First-principles data

We ran PET-MAD-S 1.6 (machine-learned potential) on Cs2SnClBr5 [I4mm, no. 107] and found that its lowest optical phonon at the zone centre (negative if imaginary) is 31.97 cm⁻¹. We ran PET-MAD-S 1.6 (machine-learned potential) on Lu2SbTe [Fd-3m, no. 227] and found that its lowest optical phonon at the zone centre (negative if imaginary) is 20.65 cm⁻¹.